DFT results

otherwise hydrogen-covered InN(0001̄) surface, reaction CH3* → CH3(g) (desorption of a radical) at a surface N atom, H on three top atoms in four, a neighbouring N bears H, 1.30 nm² cell by rev-vdW-DF2//r²SCAN+rVV10 (remark: not checked against measurements) -> energy of desorption 3.75 eV
a single Bi adatom on monolayer MoSe2 by r²SCAN+rVV10 (remark: this method missed its lab check on barriers) -> minimum activation energy for surface diffusion by hopping 0.024 eV